DFT results

Task: estimate the r2SCAN result for MnBe₃ (No. 123).
Answer: total magnetic moment per atom 0.00 μ_B/atom